According to r²SCAN, Mn$_{2}$TiS$_{4}$ (C2/m) (remark: doubtful) has a volume per atom of 18.2 Å^3/atom.
At the SevenNet-0 (machine-learned potential) level, LaYTe$_{2}$O$_{2}$ (Aea2) shows a volume per atom of 22.5 Å^3/atom.
At the GGA-PBEsol level, CsZnInP$_{2}$ (C2/m) shows a volume per atom of 27.5 Å^3/atom.
According to PET-OMat-S (machine-learned potential), PtCo3Ge4 (Pm) has a volume per atom of 14.2 Å^3/atom.
According to r²SCAN, Cs$_{2}$Ni$_{3}$S$_{4}$ (Fmmm) has a volume per atom of 24.5 Å^3/atom.
At the r²SCAN level, MgBe3Te4 (P-43m) shows a volume per atom of 25.4 Å^3/atom.
According to Stillinger-Weber (force field), Zn3HgS3Te (Amm2) has a volume per atom of 23.4 Å^3/atom.
According to GGA-PBEsol, CoNi$_{3}$B$_{4}$ (Cm) has a volume per atom of 7.8 Å^3/atom.
According to MACE-MPA-0 (machine-learned potential), Pb$_{3}$S$_{2}$Se (P2$_{1}$/m) has a volume per atom of 28.3 Å^3/atom.
At the SevenNet-l3i5 (machine-learned potential) level, K$_{2}$MgGeS$_{4}$ (C2) shows a volume per atom of 27.2 Å^3/atom.
At the BEEF-vdW level, Sr4Cu3AgZn2 (Cm) shows a volume per atom of 26.5 Å^3/atom.
According to r²SCAN, TaMo$_{5}$ (C2/m) has a volume per atom of 16.0 Å^3/atom.